{"compound": "ordered BaZr0.5Ti0.5O3", "space_group": "Fm-3m, #225", "method": "DFT (r2SCAN)", "ΔE relative to P4/mmm [meV/atom]": -12.36}
{"compound": "cerium zirconium oxide (Ce3ZrO8)", "space_group": "C2/c, #15", "method": "SevenNet-0+D3(BJ) (machine-learned potential)", "ΔE relative to P4/mmm [meV/atom]": -7.55}
{"compound": "ordered PbHf0.5Ti0.5O3", "space_group": "P4/mmm, #123", "system": "relaxed from Pmmm", "method": "DFT (r2SCAN)", "ΔE relative to P4/mmm [meV/atom]": 0.00}
{"compound": "ordered Cd0.5Zn0.5O", "space_group": "R-3m, #166", "method": "DFT (PBE)", "ΔE relative to P4/mmm [meV/atom]": -64.08}
{"compound": "Ta-Ru compound TaRu", "space_group": "P4/mmm, #123", "system": "initial space group Cmmm", "method": "PET-OMAD-S (machine-learned potential)", "ΔE relative to P4/mmm [meV/atom]": -1.26}
{"compound": "ordered PbZr0.5Ti0.5O3", "space_group": "P4/mmm, #123", "system": "relaxed from Pmmm", "method": "DFT (PBEsol)", "ΔE relative to P4/mmm [meV/atom]": 0.00}
{"compound": "Ni-Cu compound NiCu", "space_group": "Pm-3m, #221", "method": "WC", "remark": "doubtful: it includes the strain energy of another functional's geometry", "ΔE relative to P4/mmm [meV/atom]": 39.38}
{"compound": "silver bismuth diselenide", "space_group": "I4_1/amd, #141", "method": "r²SCAN+rVV10", "remark": "doubtful: it includes the strain energy of another functional's geometry", "ΔE relative to P4/mmm [meV/atom]": -57.10}
{"compound": "Ba2ZrHfO6", "space_group": "P4/mmm", "system": "started as Pmmm", "method": "MACE-MPA-0 (machine-learned potential)", "ΔE relative to P4/mmm [meV/atom]": 0.00}
{"compound": "ordered SrZr0.5Ti0.5O3", "space_group": "Amm2, #38", "method": "MACE-MPA-0 (machine-learned potential)", "ΔE relative to P4/mmm [meV/atom]": -1.39}